Simulation summary

Q: What does HSE06 hybrid DFT give for F on O's site next to F on O's site in cubic Y2O3 (Ia-3) (charge -1, spin 1/2, about C1 symmetry, nucleus: Y with 6 O at 2.24 to 2.37 Å, 3.74 Å from the atom with the most spin) (remark: hardly checked against measurements for such a metal; the orbital term is left out, and may be large; the isotropic part lacks core polarization)?
A: The ⁸⁹Y isotropic hyperfine coupling constant is -17.2 MHz and the A_dip(⁸⁹Y) (A∥ = A_iso + 2A_dip) is -2.64 MHz.